First-principles data

Sr2MnGaTe5 (Cmc21) by r2SCAN+rVV10 -> root mean square displacement (RMSD) of Ga along the crystallographic a axis at 298 K 0.113 Å, rms displacement u$_{rms}$ of Ga along [010] at T = 298 K 0.129 Å, root-mean-square displacement of gallium along the c axis at 298 K 0.119 Å, root mean square displacement (RMSD) of Te along the crystallographic a axis at 298 K 0.119 Å, rms displacement u$_{rms}$ of Te along [010] at T = 298 K 0.132 Å, root-mean-square displacement of tellurium along the c axis at 298 K 0.126 Å
Ta$_{3}$P$_{6}$TeO$_{24}$ (R3) by r²SCAN -> root-mean-square displacement of tantalum along the c axis at 298 K 0.074 Å, u$_{rms}$ of Ta perpendicular to c at 298 K 0.077 Å, root-mean-square displacement of phosphorus along the c axis at 298 K 0.086 Å, u$_{rms}$ of P perpendicular to c at 298 K 0.085 Å, root-mean-square displacement of tellurium along the c axis at 298 K 0.085 Å, u$_{rms}$ of Te perpendicular to c at 298 K 0.085 Å
magnesium iodate (P2$_{1}$) by r²SCAN -> root mean square displacement (RMSD) of Mg along the crystallographic a axis at 298 K 0.087 Å, rms displacement u$_{rms}$ of Mg along [010] at T = 298 K 0.113 Å, root-mean-square displacement of magnesium along the c axis at 298 K 0.086 Å, root mean square displacement (RMSD) of I along the crystallographic a axis at 298 K 0.086 Å, rms displacement u$_{rms}$ of I along [010] at T = 298 K 0.091 Å, root-mean-square displacement of iodine along the c axis at 298 K 0.085 Å
ZnInON (Pmc2$_{1}$) by r²SCAN -> root mean square displacement (RMSD) of O along the crystallographic a axis at 298 K 0.088 Å, rms displacement u$_{rms}$ of O along [010] at T = 298 K 0.082 Å, root-mean-square displacement of oxygen along the c axis at 298 K 0.084 Å, rms displacement u$_{rms}$ of N along [010] at T = 298 K 0.085 Å, root-mean-square displacement of nitrogen along the c axis at 298 K 0.081 Å
La2Pd2AsPO2 (P4mm) by r²SCAN -> root-mean-square displacement of phosphorus along the c axis at 298 K 0.109 Å, u$_{rms}$ of P perpendicular to c at 298 K 0.094 Å, root-mean-square displacement of oxygen along the c axis at 298 K 0.096 Å, u$_{rms}$ of O perpendicular to c at 298 K 0.080 Å
SrAg2SiSe4 (I222) by r2SCAN+rVV10 -> root mean square displacement (RMSD) of Ag along the crystallographic a axis at 298 K 0.133 Å, rms displacement u$_{rms}$ of Ag along [010] at T = 298 K 0.164 Å, root-mean-square displacement of silver along the c axis at 298 K 0.204 Å, root mean square displacement (RMSD) of Sr along the crystallographic a axis at 298 K 0.151 Å, rms displacement u$_{rms}$ of Sr along [010] at T = 298 K 0.138 Å, root-mean-square displacement of strontium along the c axis at 298 K 0.111 Å
BaAg2VS4 (I222) by r²SCAN -> root mean square displacement (RMSD) of V along the crystallographic a axis at 298 K 0.137 Å, rms displacement u$_{rms}$ of V along [010] at T = 298 K 0.111 Å, root-mean-square displacement of vanadium along the c axis at 298 K 0.106 Å, root mean square displacement (RMSD) of S along the crystallographic a axis at 298 K 0.121 Å, rms displacement u$_{rms}$ of S along [010] at T = 298 K 0.135 Å, root-mean-square displacement of sulfur along the c axis at 298 K 0.136 Å
InPSeS$_{3}$ (P1) by r2SCAN+rVV10 -> root mean square displacement (RMSD) of In along the crystallographic a axis at 298 K 0.113 Å, rms displacement u$_{rms}$ of In along [010] at T = 298 K 0.114 Å, root-mean-square displacement of indium along the c axis at 298 K 0.121 Å, root mean square displacement (RMSD) of P along the crystallographic a axis at 298 K 0.102 Å, rms displacement u$_{rms}$ of P along [010] at T = 298 K 0.105 Å, root-mean-square displacement of phosphorus along the c axis at 298 K 0.102 Å
RbGeIO6 (P312) by r²SCAN -> root-mean-square displacement of rubidium along the c axis at 298 K 0.104 Å, u$_{rms}$ of Rb perpendicular to c at 298 K 0.143 Å, root-mean-square displacement of germanium along the c axis at 298 K 0.099 Å, u$_{rms}$ of Ge perpendicular to c at 298 K 0.066 Å, root-mean-square displacement of iodine along the c axis at 298 K 0.091 Å, u$_{rms}$ of I perpendicular to c at 298 K 0.062 Å
Cu$_{2}$ZnSiSeS$_{3}$ (Cm) by r²SCAN -> root mean square displacement (RMSD) of S along the crystallographic a axis at 298 K 0.090 Å, rms displacement u$_{rms}$ of S along [010] at T = 298 K 0.088 Å, root-mean-square displacement of sulfur along the c axis at 298 K 0.086 Å
wülfingite (zinc(II) hydroxide) by r²SCAN -> root mean square displacement (RMSD) of H along the crystallographic a axis at 298 K 0.158 Å, rms displacement u$_{rms}$ of H along [010] at T = 298 K 0.163 Å, root-mean-square displacement of hydrogen along the c axis at 298 K 0.150 Å
FeZr$_{2}$S$_{4}$ (Cm) by r²SCAN -> root mean square displacement (RMSD) of Fe along the crystallographic a axis at 298 K 0.079 Å, rms displacement u$_{rms}$ of Fe along [010] at T = 298 K 0.081 Å, root-mean-square displacement of iron along the c axis at 298 K 0.086 Å, root mean square displacement (RMSD) of Zr along the crystallographic a axis at 298 K 0.083 Å, rms displacement u$_{rms}$ of Zr along [010] at T = 298 K 0.075 Å, root-mean-square displacement of zirconium along the c axis at 298 K 0.077 Å
YAu2(SO4)4 (C2/m) by r²SCAN -> root mean square displacement (RMSD) of Y along the crystallographic a axis at 298 K 0.085 Å, rms displacement u$_{rms}$ of Y along [010] at T = 298 K 0.082 Å, root-mean-square displacement of yttrium along the c axis at 298 K 0.090 Å, root mean square displacement (RMSD) of Au along the crystallographic a axis at 298 K 0.096 Å, rms displacement u$_{rms}$ of Au along [010] at T = 298 K 0.082 Å, root-mean-square displacement of gold along the c axis at 298 K 0.098 Å
Cu$_{2}$SnSe$_{2}$S (Cmc2$_{1}$) by r²SCAN -> root mean square displacement (RMSD) of Cu along the crystallographic a axis at 298 K 0.130 Å, rms displacement u$_{rms}$ of Cu along [010] at T = 298 K 0.133 Å, root-mean-square displacement of copper along the c axis at 298 K 0.129 Å, root mean square displacement (RMSD) of Sn along the crystallographic a axis at 298 K 0.101 Å, rms displacement u$_{rms}$ of Sn along [010] at T = 298 K 0.103 Å, root-mean-square displacement of tin along the c axis at 298 K 0.099 Å
LiBaAgGeS$_{4}$ (I-4) by r²SCAN -> root-mean-square displacement of germanium along the c axis at 298 K 0.099 Å, u$_{rms}$ of Ge perpendicular to c at 298 K 0.091 Å, root-mean-square displacement of sulfur along the c axis at 298 K 0.117 Å, u$_{rms}$ of S perpendicular to c at 298 K 0.104 Å
ordered MgTe$_{0.5}$Se$_{0.5}$ (Cm) by r2SCAN+rVV10 -> root mean square displacement (RMSD) of Mg along the crystallographic a axis at 298 K 0.133 Å, rms displacement u$_{rms}$ of Mg along [010] at T = 298 K 0.134 Å, root-mean-square displacement of magnesium along the c axis at 298 K 0.135 Å, root mean square displacement (RMSD) of Te along the crystallographic a axis at 298 K 0.127 Å, rms displacement u$_{rms}$ of Te along [010] at T = 298 K 0.128 Å, root-mean-square displacement of tellurium along the c axis at 298 K 0.126 Å
MgVF6 (P-1) by r2SCAN+U -> root mean square displacement (RMSD) of Mg along the crystallographic a axis at 298 K 0.089 Å, root mean square displacement (RMSD) of V along the crystallographic a axis at 298 K 0.079 Å, rms displacement u$_{rms}$ of V along [010] at T = 298 K 0.079 Å
anatase-type tantalum oxynitride by r²SCAN -> root-mean-square displacement of tantalum along the c axis at 298 K 0.061 Å, u$_{rms}$ of Ta perpendicular to c at 298 K 0.056 Å, root-mean-square displacement of oxygen along the c axis at 298 K 0.092 Å, u$_{rms}$ of O perpendicular to c at 298 K 0.082 Å, root-mean-square displacement of nitrogen along the c axis at 298 K 0.065 Å, u$_{rms}$ of N perpendicular to c at 298 K 0.080 Å
Cd$_{2}$ZnS$_{3}$ (Imm2) by r²SCAN -> root mean square displacement (RMSD) of Cd along the crystallographic a axis at 298 K 0.127 Å, rms displacement u$_{rms}$ of Cd along [010] at T = 298 K 0.126 Å, root-mean-square displacement of cadmium along the c axis at 298 K 0.129 Å, root mean square displacement (RMSD) of Zn along the crystallographic a axis at 298 K 0.118 Å, rms displacement u$_{rms}$ of Zn along [010] at T = 298 K 0.113 Å, root-mean-square displacement of zinc along the c axis at 298 K 0.119 Å
Mg3Se2S (Cc) by r2SCAN+rVV10 -> root mean square displacement (RMSD) of S along the crystallographic a axis at 298 K 0.109 Å, rms displacement u$_{rms}$ of S along [010] at T = 298 K 0.108 Å, root-mean-square displacement of sulfur along the c axis at 298 K 0.108 Å
K$_{3}$Fe$_{2}$O$_{4}$ (Fdd2) by r2SCAN+U -> root mean square displacement (RMSD) of K along the crystallographic a axis at 298 K 0.147 Å, rms displacement u$_{rms}$ of K along [010] at T = 298 K 0.124 Å, root-mean-square displacement of potassium along the c axis at 298 K 0.116 Å, root mean square displacement (RMSD) of Fe along the crystallographic a axis at 298 K 0.081 Å, rms displacement u$_{rms}$ of Fe along [010] at T = 298 K 0.085 Å, root-mean-square displacement of iron along the c axis at 298 K 0.087 Å
HgZn$_{2}$O$_{3}$ (Fdd2) by r²SCAN -> root mean square displacement (RMSD) of Hg along the crystallographic a axis at 298 K 0.135 Å, rms displacement u$_{rms}$ of Hg along [010] at T = 298 K 0.135 Å, root-mean-square displacement of mercury along the c axis at 298 K 0.160 Å, root mean square displacement (RMSD) of Zn along the crystallographic a axis at 298 K 0.106 Å, rms displacement u$_{rms}$ of Zn along [010] at T = 298 K 0.102 Å, root-mean-square displacement of zinc along the c axis at 298 K 0.103 Å
CaHfSi$_{2}$O$_{7}$ (C2) by r²SCAN -> root mean square displacement (RMSD) of Ca along the crystallographic a axis at 298 K 0.102 Å, rms displacement u$_{rms}$ of Ca along [010] at T = 298 K 0.071 Å, root-mean-square displacement of calcium along the c axis at 298 K 0.138 Å, root mean square displacement (RMSD) of Hf along the crystallographic a axis at 298 K 0.059 Å, rms displacement u$_{rms}$ of Hf along [010] at T = 298 K 0.057 Å, root-mean-square displacement of hafnium along the c axis at 298 K 0.059 Å
ZnMnTeSe (R3m) by r2SCAN+rVV10 -> root-mean-square displacement of zinc along the c axis at 298 K 0.137 Å, u$_{rms}$ of Zn perpendicular to c at 298 K 0.128 Å, root-mean-square displacement of manganese along the c axis at 298 K 0.131 Å, u$_{rms}$ of Mn perpendicular to c at 298 K 0.129 Å, root-mean-square displacement of tellurium along the c axis at 298 K 0.118 Å, u$_{rms}$ of Te perpendicular to c at 298 K 0.115 Å